- Ta2FeCo9 (P4/mmm): DFT-r2SCAN tantalum electric field gradient (Vzz) -0.95 ×10²¹ V/m², EFG asymmetry (Ta) 0.00, magnitude of the Ta quadrupole coupling constant 72.8 MHz, highest ν_NQR(Ta) 15.6 MHz, iron electric field gradient (Vzz) 0.25 ×10²¹ V/m², EFG asymmetry (Fe) 0.00
- CaCrSi2O6 (Pbca): DFT-HSE06 computed smallest valence-to-conduction band separation at the same k-point 3.99 eV
- Nb2CuP (P21/m): DFT-r2SCAN mean Bader charge on niobium atoms 1.05 e, mean Bader charge on copper atoms -0.74 e, mean Bader charge on phosphorus atoms -1.37 e
- Cr2VTe4 (Cm): DFT-r2SCAN computed energy gap including spin-orbit interaction 0.00 eV